First-principles data

1. HfNiPtAl (F-43m): DFT-r2SCAN cell volume per atom 15.2 Å³/atom
2. LaAgPoS (R-3m): r²SCAN+rVV10 cell volume per atom 29.0 Å³/atom